PBEsol run on orthorhombic ordered YAlGe0.75Si0.25 in #38, (001)-plane biaxial strain: +3% finished: length of lattice vector a = 11.77 angstrom, length of lattice vector b = 4.136 angstrom, cell parameter along the c axis = 10.10 angstrom, theoretical density = 4.792 g/cm^3, ⟨dNN⟩ = 2.793 angstrom, shortest Ge nearest-neighbour distance = 2.742 angstrom
MACE-MPA-0 (machine-learned potential) run on cubic CdCuAl4O8 in #216 finished: enthalpy of formation = -2.49 eV per atom